r2SCAN on HSE06 geometries predicts that C on Si's site next to a vacancy of Si in diamond cubic Si [Fd-3m] (charge +1, spin 1/2, about C3v symmetry, nucleus: Si with 4 Si at 2.35 to 2.36 Å, 6.16 Å from the atom with the most spin, mean of 3 alike) (remark: sensitive to the k-mesh; the isotropic part lacks core polarization) has an isotropic ²⁹Si hyperfine coupling a of -3.50 MHz and an axial ²⁹Si hyperfine coupling b (A∥ = a + 2b) of -1.27 MHz.
HSE06 gives a N_{i} center in 3C-SiC (3C polytype, charge +2, spin 1/2, about C2v symmetry, nucleus: Si with 3 C at 1.83 to 1.86 Å and 1 N at 1.85 Å, 1.85 Å from the atom with the most spin, mean of 2 alike) (remark: the isotropic part lacks core polarization) an isotropic ²⁹Si hyperfine coupling a of 10.6 MHz and an axial ²⁹Si hyperfine coupling b (A∥ = a + 2b) of -0.21 MHz.